DFT results

We ran r²SCAN+rVV10 on the CsSiCl₂F₃ (0001) surface (R3) and found that its surface energy per unit area is 0.07 J/m2.
We ran DFT-r2SCAN on the (10-10) surface of Na2PdC2 (P-3m1) and found that its surface energy per unit area is 0.35 J/m2.
When the uranyl sulphate (001) surface (P2₁/c) is calculated with r²SCAN+rVV10, the surface energy per unit area is 0.55 J/m2.
When the (010) surface of In3AsSe3 (Cm) is calculated with r²SCAN+rVV10, the surface energy per unit area is 0.55 J/m2.
When a (0001)-oriented surface of barium magnesium lead arsenide BaMgPbAs₂ (R3̄m) is calculated with r²SCAN+rVV10, the surface energy per unit area is 0.25 J/m2.
We ran r²SCAN+rVV10 on a (0001)-oriented surface of rubidium lanthanum telluride RbLa₂Te₃ (P6₃/mmc) and found that its surface energy per unit area is 0.47 J/m2.
When the cadmium aluminum sulfide (103) surface (I4̄2m) is calculated with r²SCAN+rVV10, the surface energy per unit area is 0.71 J/m2.
When the (111) surface of CsCl-type LaTl (Pm-3m) is calculated with r²SCAN+rVV10, the surface energy per unit area is 1.00 J/m2.
When the Cs₃AsO (021) surface (Cm) is calculated with DFT-r2SCAN (remark: may be polar), the surface energy per unit area is 0.18 J/m2.
When the (12-2) surface of TiPd4Zn3 (P21/m) is calculated with DFT-r2SCAN, the surface energy per unit area is 1.42 J/m2.
When the intermetallic ZrVZn₄ (111) surface (F4̄3m) is calculated with DFT-r2SCAN, the surface energy per unit area is 1.66 J/m2.
We ran DFT-r2SCAN on the cesium stannate (111) surface (Cmcm) and found that its surface energy per unit area is 0.44 J/m2.
We ran DFT-r2SCAN on the (1-10) surface of Bi12PdTa2WO28 (P1) (remark: may be polar) and found that its surface energy per unit area is 0.62 J/m2.
We ran DFT-r2SCAN on a (001)-oriented surface of magnesium copper arsenide MgCuAs (P4/nmm) and found that its surface energy per unit area is 0.66 J/m2.
We ran DFT-r2SCAN on a (221)-oriented surface of tantalum germanide TaGe (P2₁3) and found that its surface energy per unit area is 2.09 J/m2.
When a (0001)-oriented surface of thallium scandium sulfide TlScS₂ (R3̄m) (another cut) is calculated with r²SCAN+rVV10 (remark: may be polar), the surface energy per unit area is 0.92 J/m2.
We ran DFT-r2SCAN on the (10-11) surface of SrLa2Al3O9 (P-3m1) and found that its surface energy per unit area is 1.26 J/m2.
We ran DFT-r2SCAN on the intermetallic ScAg₃Hg₂ (100) surface (P2₁/m) and found that its surface energy per unit area is 0.88 J/m2.
When the C₁₂As₄N₁₂BrF₃₁ (1̄12) surface (P1) is calculated with r²SCAN+rVV10, the surface energy per unit area is 0.12 J/m2.
We ran r²SCAN+rVV10 on a (001)-oriented surface of beryllium hafnium zirconium telluride Be₂HfZrTe₂ (Amm2) and found that its surface energy per unit area is 0.22 J/m2.
When the (10-10) surface of Ru14B9 (P-6) is calculated with DFT-r2SCAN, the surface energy per unit area is 3.12 J/m2.
When the TaIn₂La₃Sr₂O₁₂ (1̄12) surface (P1̄) is calculated with DFT-r2SCAN, the surface energy per unit area is 0.95 J/m2.
When the (100) surface of SrCeGd11Cu3O24 (P1) is calculated with DFT-r2SCAN (remark: may be polar), the surface energy per unit area is 1.08 J/m2.
We ran DFT-r2SCAN on the CdIr₅NiMgB₂ (120) surface (Cmmm) and found that its surface energy per unit area is 2.14 J/m2.